Ru2CuAl3 in Pmma, (100) surface, 10.4 Å film; r2SCAN+SOC; DOS within ~0.2 eV of E$_F$ 0.606 states/eV per atom
monoclinic NPtV$_3$ in #12, (110) facet, 10.6 Å slab; r2SCAN+SOC; DOS within ~0.2 eV of E$_F$ 0.799 states/eV per atom
rhombohedral Ag$_2$LaZn in #166; LDA; DOS within ~0.2 eV of E$_F$ 0.682 states/eV per atom; avg. Fermi velocity v$_F$ 5.020 10⁵ m/s
tetragonal Al$_2$Ru$_3$Ta in #123; HISS+SOC; DOS within ~0.2 eV of E$_F$ 0.228 states/eV per atom
bcc tantalum metal; r2SCAN; DOS within ~0.2 eV of E$_F$ 1.276 states/eV per atom; avg. Fermi velocity v$_F$ 6.140 10⁵ m/s
BaMnFeP2 in I-4m2, (100) surface, 3.8 Å film; r2SCAN; DOS within ~0.2 eV of E$_F$ 0.325 states/eV per atom; spin polarisation near the Fermi level 41.01 %; largest local magnetic moment (spin contribution) 3.702 μ_B
monoclinic MoSe$_4$Ti in #8, 2D sheet, 3 layers thick; r2SCAN+D3(BJ)-ATM; DOS within ~0.2 eV of E$_F$ 0.527 states/eV per atom
monoclinic CoGaZr$_2$ in #11, (010) facet, 7.5 Å slab; HSE06; DOS within ~0.2 eV of E$_F$ 0.585 states/eV per atom
hexagonal MnSn in #191; r2SCAN; DOS within ~0.2 eV of E$_F$ 0.497 states/eV per atom; spin polarisation near the Fermi level -12.16 %; largest local magnetic moment (spin contribution) 2.828 μ_B
rhombohedral BaNi$_3$ in #166, (11$\bar{2}$0) facet, 8.1 Å slab; r2SCAN+rVV10 (remark: doubtful: the cells may be in different spin or electronic states, so their differences needn't come from the stated change); DOS within ~0.2 eV of E$_F$ 1.252 states/eV per atom
CuHfPt$_2$, (100)-oriented slab, t$_{film}$ ≈ 8 Å, surface ∥ parent {110}_tet, Li replacing the outermost Cu; PBEsol; DOS within ~0.2 eV of E$_F$ 0.749 states/eV per atom
ZrNiAuAl in P-3m1, (11-20) surface, 10.6 Å film; r2SCAN; DOS within ~0.2 eV of E$_F$ 0.574 states/eV per atom